Simulation summary

With optB88-vdW//rev-vdW-DF2, we obtain for H abstraction from NH<sub>3</sub>* by Me-amd* yielding NH<sub>2</sub>* and HMe-amd* on the (10-15) surface of ruthenium (HMe-amd: N,N'-dimethylacetamidine, Me-amd: N,N'-dimethylacetamidinate) (remark: the same calculation in rev-vdW-DF2 missed its lab check) an energy barrier measured from the isolated adsorbed reactants of 0.88 eV.